BLYP predicts that Pb substituting for W in D019 WIr3 (space group P63/mmc) (1 in 6) has a mean density of states in a window of roughly ±0.4 eV centred on EF of 0.520 states/eV per atom.
PBEsol predicts that zirconium chromium nitride (Zr₆CrN₇) (space group R3̄m) (remark: doubtful: it relaxed to a cell whose proportions differ from the given one's by over 8%) has a mean density of states in a window of roughly ±0.4 eV centred on EF of 0.315 states/eV per atom, a spin polarisation in the vicinity of the Fermi level of -8.69 % and a maximum site-projected spin moment of 1.867 Bohr magnetons.
r2SCAN predicts that Ti₆GeSi₂ (space group P31m) has a mean density of states in a window of roughly ±0.4 eV centred on EF of 0.626 states/eV per atom.
r2SCAN gives La3Al4 (space group Immm) a mean density of states in a window of roughly ±0.4 eV centred on EF of 0.859 states/eV per atom, a shear modulus (VRH average) of 27.78 GPa, a polycrystalline Young's modulus (Hill) of 70.24 GPa, a ν_VRH of 0.264, an aggregate compressional wave velocity VP of 4.431 km/s and a vt (polycrystal) of 2.509 km/s.
HSE06 gives the point defect Zn_Mg (10-fold site) in intermetallic BaMg₉Al₃ (space group C2/m) (1 out of 36) a mean density of states in a window of roughly ±0.4 eV centred on EF of 0.357 states/eV per atom.
LDA predicts that the point defect Au_Mg in antifluorite Mg₂Pb (1 out of 16) has a mean density of states in a window of roughly ±0.4 eV centred on EF of 0.189 states/eV per atom.
LDA predicts that TiNiAl2 (space group P4/mmm) has a mean density of states in a window of roughly ±0.4 eV centred on EF of 0.576 states/eV per atom.
optB88-vdW gives the point defect Au_Pt (6-fold site) in intermetallic La₃Pt₄Ga₄ (space group C2/m) (1 out of 12) a mean density of states in a window of roughly ±0.4 eV centred on EF of 0.514 states/eV per atom.